InAlP2 (P-4m2), Ru on Al's site by r2SCAN (remark: this charge state isn't settled) → nearest-neighbour distance d_NN of Ru (neighbour: P), charge -1 2.33 Å, off-centre displacement of the Ru atom at charge -1 0.00 Å, nearest-neighbour distance d_NN of Ru (neighbour: P), charge -2 2.33 Å, off-centre displacement of the Ru atom at charge -2 0.01 Å